formula & space group & system & functional & remark & result \\
\hline
CaRhCoP$_2$ & I$\bar{4}$m2 & under biaxial strain of +1.5% in the (100) plane, other dimensions fixed & GGA-PBEsol & - & theoretical E$_{gap}$ 0.00 eV \\
Si4CSn3 & R3m & - & r²SCAN & - & cell volume per atom 23.1 Å3/atom \\
CoNiCuAl$_2$ & P3m1 & P = 12 GPa & r²SCAN & - & DOS near E$_F$ (about ±0.2 eV) 0.503 states/eV per atom \\
BaAg$_2$ZnSb & Imm2 & - & PET-MAD-S 1.6 (machine-learned potential) & - & polycrystalline shear modulus in the Voigt-Reuss-Hill approximation 18.04 GPa; Young's modulus E in the Hill approximation 48.32 GPa; Voigt-Reuss-Hill Poisson ratio ν$_{VRH}$ 0.340; polycrystalline longitudinal elastic wave velocity v$_l$ 3.216 km s⁻¹; polycrystalline shear wave velocity 1.585 km s⁻¹; Debye temperature (elastic) 181.2 K \\
In$_5$Br$_4$I & C2/m & shear strain of +1.2% between the [001] and [010] directions & WC & doubtful & m$_h$* (harmonic average over directions) 0.226 m₀ \\
CuTaF6 & P42/mcm & - & GGA-PBEsol & - & cell volume per atom 12.6 Å3/atom \\
RbKAuBr$_4$ & Pmmm & - & GGA-PBEsol & - & ΔH$_f$ -1.19 eV per atom \\
TaVS4 & C2/m & - & HSE06+D3(BJ) & doubtful & theoretical E$_{gap}$ 0.26 eV \\
HfTi$_2$Cr$_2$N$_5$ & R3m & - & SevenNet-l3i5 (machine-learned potential) & without LO-TO splitting & top zone-centre optical mode 585 cm-1 \\
Hf$_2$Ir$_2$Co$_2$InGa & P$\bar{4}$m2 & ordering with P$\bar{4}$m2 symmetry, 100% of pairs unlike & GGA-PBEsol & - & magnetic moment 0.25 Bohr magnetons per atom \\
In$_2$B$_4$PSb$_5$ & P3m1 & - & r²SCAN & - & DOS near E$_F$ (about ±0.4 eV) 0.280 states/eV per atom \\
MoNbV2C3 & R3m & - & HSE & - & ΔH$_f$ -0.44 eV per atom \\